Calculated properties

At the PET-OMat-S (machine-learned potential) level, Cr3Co in Pm-3n (-1.6% uniaxial strain along [001]) shows an energy relative to the unstrained cell of 3.344 meV/atom and a uniaxial stress, positive in tension of -6.021 GPa.

According to optB88-vdW, Cu₂I₆Te in R3̄ has an elastic constant C33 of 19.75 GPa, an elastic constant C44 of 4.92 GPa and a Poisson's ratio (Hill average) of 0.307.

At the DFT-PBEsol level, Mn₃W₄ in R3̄m shows a volume of 13.8 Å³/atom.

At the DFT-r2SCAN level, Ag3CuRu2 in Amm2 (+1.5% biaxial strain in the (001) plane, other dimensions held) shows a net magnetic moment of 0.67 μB/atom.

According to DFT-r2SCAN, ε-Ti2N in P42/mnm (+2.4% biaxial strain in the (110) plane) has a density of states within about 0.2 eV of the Fermi level of 0.482 states/eV per atom, an energy relative to the unstrained cell of 19.92 meV/atom and a mean in-plane stress, positive in tension of 10.52 GPa.

According to optB88-vdW, Ag₅In₄Ni in C2/m (+2.4% biaxial strain in the (001) plane, other dimensions held) has a calculated band gap of 0.00 eV.

At the r2SCAN+D3(BJ) level, As₂Br₂SeTe in Pm shows a hole mass (harmonic mean over directions) of 1.116 m_e.

At the EAM (force field) level, Fe₅NiPdPt in Amm2 (+0.5% biaxial strain in the (001) plane) shows a volume of 12.2 Å³/atom.

At the B3PW91 level, C₂FeMgO₆ in R3̄ shows a net magnetic moment of 0.40 μB/atom.

According to DFT-r2SCAN, TaNb3B4 in Pm-3m (+1.6% uniaxial strain along [110], other dimensions held) has a mean distance to the nearest neighbour of 2.301 Å, a shortest distance from B to its first shell of neighbours of 2.301 Å and a longest distance from B to its first shell of neighbours of 2.320 Å.

At the DFT-PBEsol level, silicon pyrophosphate (SiP₂O₇) in P6₃/m (-2% biaxial strain in the (0001) plane) shows a hole mass (harmonic mean over directions) of 1.882 m_e, an energy relative to the unstrained cell of 5.137 meV/atom and a mean in-plane stress, positive in tension of -3.087 GPa.

At the DFT-PBEsol level, Al₂Cu₂PtRu in Fmm2 shows a density of states within about 0.2 eV of the Fermi level of 0.527 states/eV per atom.

According to PET-MAD-S 1.6 (machine-learned potential), Cr2GaC MAX phase in P63/mmc (-1% biaxial strain in the (0001) plane) has a volume of 10.7 Å³/atom.

According to DFT-r2SCAN, Al₄Cu₄SSe₇ in Imm2 has a volume of 21.1 Å³/atom.

At the mBEEF level, ordered Sn₀.₂₅Si₀.₇₅C₂ in P3m1 shows a density of states within about 0.4 eV of the Fermi level of 0.094 states/eV per atom.

According to vdW-DF-C09, Cu4Zn5 in I4/mmm (+2% biaxial strain in the (001) plane) has a density of states within about 0.2 eV of the Fermi level of 0.232 states/eV per atom.